gaseous HfCl3(NHtBu), name: (tert-butylamido)trichlorohafnium
functional: r2SCAN-D4//ωB97X-D3(BJ)
remark: not checked against measurements
vertical IP: 8.98 eV
adiabatic IP: 8.55 eV
EA_vert: 0.21 eV
AEA: 0.59 eV
vertical electron detachment energy of the anion: 1.75 eV

gaseous PMe2(NEt2), name: (diethylamino)dimethylphosphine
functional: ωB97M-V//ωB97X-D3(BJ)
remark: not checked against measurements
vertical IP: 7.97 eV
adiabatic IP: 7.04 eV